We ran DFT (PBEsol) on alpha-Zr [P63/mmc, #194] and found that its resistivity times mean free path, ρλ (along c) is 9.520 10⁻¹⁶ Ω m².